gas-phase ion-pair formation e⁻ + Ir(MeCp)(C4H6) → Ir(C4H6)⁺ + MeCp⁻ + e⁻, ligand: butadiene
functional: B2GP-PLYP-D3(BJ)//ωB97X-D3(BJ)
remark: not checked against measurements
thermochemical threshold energy at 0 K: 10.27 eV

gas-phase dissociative electron attachment e⁻ + BH2(NMe2) → BH(NMe2)⁻ + H
functional: ωB97M-V//ωB97X-D3(BJ)
remark: not checked against measurements
thermochemical threshold energy at 0 K: 4.62 eV

gas-phase dissociative ionization e⁻ + InF3(OMe2) → InF3 + Me2O⁺ + 2 e⁻
functional: ωB97M-V//ωB97X-D3(BJ)
remark: not checked against measurements
thermochemical threshold energy at 0 K: 10.93 eV

the gas-phase dissociative ionization e⁻ + GeMe(OMe) → GeMe⁺ + OCH3 + 2 e⁻
functional: CCSD(T)//ωB97X-D3(BJ)
remark: not checked against measurements
thermochemical threshold energy at 0 K: 10.95 eV

gas-phase dissociative electron attachment e⁻ + ZnMe(GeH3) → Zn(GeH3)⁻ + CH3
functional: r²SCAN-D4//ωB97X-D3(BJ)
remark: not checked against measurements
thermochemical threshold energy at 0 K: 1.36 eV

gas-phase dissociative electron attachment e⁻ + NEtMe2 → CH2NMe2 + CH3⁻, parent molecule: ethyldimethylamine
functional: ωB97M-V//ωB97X-D3(BJ)
remark: not checked against measurements
thermochemical threshold energy at 0 K: 3.34 eV

electron-induced loss of a singly charged chlorine cation from gas-phase MnCl<sub>3</sub> leaving neutral MnCl<sub>2</sub> and 2 free electrons
functional: CCSD(T)//ωB97X-D3(BJ)
remark: not checked against measurements
thermochemical threshold energy at 0 K: 14.41 eV

the gas-phase dissociative electron attachment e⁻ + GeCl2(C2H4) → GeCl2⁻ + C2H4
functional: PBE0-D3(BJ)//ωB97X-D3(BJ)
remark: not checked against measurements
thermochemical threshold energy at 0 K: -1.16 eV